| Formula | Space group | Case | Method | Remark | Result |
|---|---|---|---|---|---|
| densified a-SiO2 | - | reaction Si-O + H2 → Si-H + H-O of one molecule with one Si-O bond, at one 1.63 Å bond picked as typical, with the attacked Si bonded to 4 O, and the leaving O to 2 Si at an angle of 131° to the bond | PBE0-D3(BJ) on r2SCAN+rVV10 geometries | the same calculation in r2SCAN+rVV10 missed its lab check on reaction energies; the glass is a bond-switching model | reaction energy (from the free gas and the empty glass, negative if favourable) 1.70 eV |
| indium zinc oxide (amorphous, 2 In per 1 Zn) | - | O atom (bonded to 2 In and 2 Zn; to 3 In without the defect; 3.12 Å from the defect) at an O vacancy (charge +2; the missing O was bonded to 2 In and 1 Zn; nearest metals In at 2.4 Å, Zn at 2.6 Å, In at 2.8 Å, In at 3.0 Å and In at 3.1 Å) | HSE06 on r2SCAN geometries | such values missed their lab check; a learned potential made the glass | quadrupole coupling C_Q of ¹⁷O 2.53 MHz |
| bixbyite In2O3 | - | substitutional Co on the In site (CoIn), charge -1, spin 3/2, on the In site with 6 O at a mean 2.19 Å, about C2 symmetry, nucleus: Co with 6 O at 2.09 to 2.24 Å, part of the defect and with the most spin | PBEsol on HSE06 geometries | not checked against measurements | quadrupole coupling eQVzz/h of ⁵⁹Co 51.6 MHz |
| Ru | P6_3/mmc | Os replacing Ru at the coherent twin interface with (10-11) twin plane | RPBE on r2SCAN geometries | not checked against measurements | segregation energy (on the tighter site in the fault plane, negative if bound) 0.010 eV |
| amorphous phase of In-Ga-Zn-O with 2:1:2 cation stoichiometry | - | H atom (neighbours Ga at 1.60 Å (which has 3 O), In at 2.16 Å (4 O); nearest O at 2.75 and 2.78 Å) at an O vacancy holding one H (charge +1; as H on metal; the missing O was bonded to 1 In, 1 Ga and 1 Zn; nearest metals Ga at 1.7 Å, In at 2.3 Å, Zn at 2.4 Å, In at 3.3 Å and Zn at 3.3 Å) | HSE06 on r2SCAN geometries | such values missed their lab check, which had only other elements; a learned potential made the glass | quadrupole coupling C_Q of ²H 0.075 MHz; field-gradient asymmetry η 0.12 |
| hexagonal La2O3 | - | interstitial H paired with a vacancy on the O sublattice (H_i–V_O), charge -3, spin 1, on the O site with 4 La at a mean 2.39 Å, about C3v symmetry, nucleus: O with 4 La at 2.34 to 2.43 Å, 2.39 Å from the atom with the most spin, mean of 6 alike | DD-PBE0 on HSE06 geometries | not fully relaxed | isotropic ¹⁷O hyperfine coupling a -1.26 MHz; axial ¹⁷O hyperfine coupling b (A∥ = a + 2b) -0.90 MHz; quadrupole coupling eQVzz/h of ¹⁷O 0.64 MHz; net spin on the atom (in its Voronoi cell) 0.046 electrons |
| one Sc atom on a perfect GaSe monolayer without a substrate | - | - | HSE06+rVV10 on r2SCAN+rVV10 geometries | not checked against measurements; a trap on the path costs more to leave | barrier to pass through the sheet from where it lands 0.61 eV |
| zinc-blende GaP | F-43m | Ni migration by the interstitial mechanism, path: the lowest for long-range travel, charge 0 | DD-r2SCAN | not checked against measurements | migration barrier 0.68 eV; migration volume (positive if pressure raises the barrier) -1.2 Å³; slope of the migration barrier with tensile biaxial strain in the (001) plane (minimum over orientations) 3 meV/%; slope of the migration barrier with tensile biaxial strain in the (001) plane (maximum over orientations) 16 meV/%; slope of the migration barrier with tensile strain under uniaxial stress along [110] (minimum over orientations) -10 meV/%; slope of the migration barrier with tensile strain under uniaxial stress along [110] (maximum over orientations) 26 meV/% |
| amorphous HfAl2O5 network | - | one Ar atom | transition-state theory on r2SCAN on r2SCAN+rVV10 geometries | not checked against measurements; a learned potential made the glass; uncertain by an order of magnitude or more; a real film may be far more permeable; in some cells the top is approximate, as no saddle converged, or one of the path's saddles is unconfirmed, so the barrier may be too low, or a lower path may be missing | log10 of the permeability in mol/(m s Pa) (dilute gas, 25 °C, median over 5 cells) -108.5; log10 of the permeability in mol/(m s Pa) (dilute gas, 200 °C, median over 5 cells) -73.7; log10 of the permeability in mol/(m s Pa) (dilute gas, 400 °C, median over 5 cells) -56.1 |
| Ir(100) with adsorbed Ir(CH2CHCH2)(CO)3 | - | - | r2SCAN+rVV10//rev-vdW-DF2 | the same calculation in rev-vdW-DF2 missed its lab check | adsorption energy (negative if bound) -5.78 eV; formation energy (against Ir(s), CH4(g), H2O(g) and H2(g)) 5.12 eV |
| ZnInGaO4 | R3m | substitutional Gd on the Ga site (GdGa), ordered model, neutral, 1e20 defects/cm³ | r2SCAN + T-matrix and Boltzmann transport | this method missed its lab check; the real, disordered material conducts heat much less well | lattice thermal conductivity at 300 K (perpendicular to c) 21.3 W/(m K); lattice thermal conductivity at 300 K (along c) 14.8 W/(m K) |
| amorphous phase of In-Ga-Zn-O with 1:1:2 cation stoichiometry | - | O atom (neighbours Zn at 1.98 Å (which has 4 O), Zn at 2.00 Å (4 O), In at 2.15 Å (5 O), In at 2.25 Å (6 O); 2.56 Å from the defect) at an O vacancy (charge 0; the missing O was bonded to 1 In and 2 Zn; nearest metals Zn at 1.6 Å, Zn at 1.6 Å, In at 2.1 Å, Zn at 2.8 Å and In at 3.0 Å) | LAK on r2SCAN geometries | such values missed their lab check; a learned potential made the glass | quadrupole coupling C_Q of ¹⁷O 2.63 MHz; field-gradient asymmetry η 0.46 |
| TiB2 | P6/mmm | K dissolved, rich limits set by the pure elements or spontaneous vacancies, ignoring other compounds | optB86b-vdW on r2SCAN geometries | the same calculation in r2SCAN missed its lab check; may not be converged with the cell's size; this route is in doubt | equilibrium activation energy of diffusion by Ti vacancies, from its most stable site (Ti-rich) 10.54 eV; equilibrium activation energy of diffusion by Ti vacancies, from its most stable site (B-rich) 7.25 eV |
| amorphous phase of In-Ga-Zn-O with 1:4:1 cation stoichiometry | - | O atom (bonded to 1 In and 2 Ga; 3.07 Å from the defect) at an O vacancy holding one H (charge +1; as H on metal; the missing O was bonded to 2 Ga and 1 Zn; nearest metals Ga at 1.7 Å, Ga at 2.2 Å, Zn at 2.7 Å, Ga at 2.9 Å and Ga at 3.5 Å) | r²SCAN | such values missed their lab check; a learned potential made the glass | quadrupole coupling C_Q of ¹⁷O 4.57 MHz; field-gradient asymmetry η 0.32 |
| initially bare monoclinic HfO2(-111), then modified (O replaced by 2 Cl: 0.8 per nm²) | - | recoil ejection of HfCl from the surface, kick along the outward normal to the group HfCl as a whole with ligands that it shared with its neighbours, which has 6 Hf-O and 1 Cl-Hf bonds to the surface and whose Hf lies 2.45 Å below the highest atom, 1.31 nm² cell at 0 K, one trajectory after a recoil of 19.76 eV, the departing fragment being the kicked atoms with any ligands that hung on them, less any that have broken away | r2SCAN molecular dynamics | - | kinetic energy of the departing fragment along the normal (at 288.62 fs) 1.93 eV |
| diffusion of P along the Σ9 (221)[1-10] symmetric tilt grain boundary of fcc Rh | - | - | RPBE | the same calculation in r2SCAN missed its lab check | energy of the substitutional P above the most stable state of P there 0.54 eV; energy of the pair of substitutional P and a vacancy on Rh sites above the most stable state of P there 1.45 eV; energy of the P interstitial or interstitialcy above the most stable state of P there 0.00 eV |
| gaseous [AlMe2(OiPr)]2 | - | name: isopropoxodimethylaluminium dimer | G0W0@ωB97X-D3(BJ)//ωB97X-D3(BJ) | - | binding energy of occupied level 1 (counted from the highest, with levels of like energy grouped) 9.3 eV |
| amorphous Ga-Zn oxide (Ga:Zn = 1:2) | - | Zn atom (with a share of the trapped electrons; neighbours O at 1.91, 2.05 and 2.31 Å; nearest metal Zn at 2.34 Å; 4.9 Å from the defect) at interstitial H (charge -1; as a hydroxyl; nearest metals Zn at 2.4 Å, Zn at 2.4 Å, Zn at 2.4 Å, Zn at 2.7 Å and Ga at 2.9 Å) | r2SCAN ΔSCF | not checked against measurements; a learned potential made the glass; it may ionize in a larger cell; metals trap two of the electrons, and in HSE06 such forms are almost never as stable as charge +1; includes a lasting rearrangement of the glass; without the cell's charged background, about 0.2 eV higher per unit of positive charge | core-level Zn 2p binding-energy shift (relative to its element's mean in the defect-free film) -0.41 eV |
| bare Al(111) | - | ordered monolayer of the thiol C10H5F17S (R-SH → RS* + ½ H2, R = 1H,1H,2H,2H-perfluorodecyl), 3.63 molecules per nm², 1 per cell | rev-vdW-DF2 | this kind of calculation missed its lab check; such tilts were far too large | tilt of the tails from the surface normal 30 degrees |
| F occupying the oxygen site in amorphous 2:3:1 In-Ga-Zn oxide | - | mean over sites | DD-PBE0 | a learned potential made the glass; not checked against measurements; some of its traps are shallow in r2SCAN, and may ionise in a larger cell | transition level below conduction band (+1/-1) -0.28 eV |
| F-43m phase of BP with S-for-P substitution at 3.12% of the P positions (doping level 1.3×10²¹ cm⁻³) | - | periodic array of neutral dopants, at the undoped r2SCAN lattice, no spin-orbit coupling | LAK on r2SCAN geometries | the same calculation in HSE06 missed its lab check | optical effective mass (undoped host with as many electrons in rigid bands) 0.416 m_e; unscreened plasma energy (undoped host with as many electrons in rigid bands) 2.11 eV |
| wurtzite AlN | P6_3mc | vacancy on the N sublattice paired with substitutional B on the Al site (VN–BAl), charge +2, spin 1/2, about Cs symmetry, nucleus: Al with 3 N at 1.82 to 1.83 Å, 3.45 Å from the atom with the most spin | HSE06 | the isotropic part lacks core polarization | isotropic ²⁷Al hyperfine coupling a 4.90 MHz; axial ²⁷Al hyperfine coupling b (A∥ = a + 2b) 6.89 MHz |
| amorphous GeSe network | - | reaction Ge-Se + HF → Ge-F + H-Se of one molecule with one Ge-Se bond, at one 2.4 Å bond picked for a low product, with the attacked Ge bonded to 4 Se, and the leaving Se to 2 Ge at an angle of 94° to the bond, at the transition state | r2SCAN+rVV10 | a learned potential made the glass; other bonds change too | Bader charge of the attacked Ge 1.00 e; Bader charge of the leaving Se -0.30 e; Bader charge of the molecule's F -0.76 e; Bader charge of the transferred H 0.27 e |
| dicobalt hexacarbonyl tert-butylacetylene adsorbed on Si(100)-(2×1), with one NH2 and one H on each dimer, and every NH2 on the same side of the row | - | coverage 0.42 per nm², intact | ωB97M-V//r2SCAN+rVV10 | not checked against measurements | adsorption energy (negative if bound) -0.80 eV |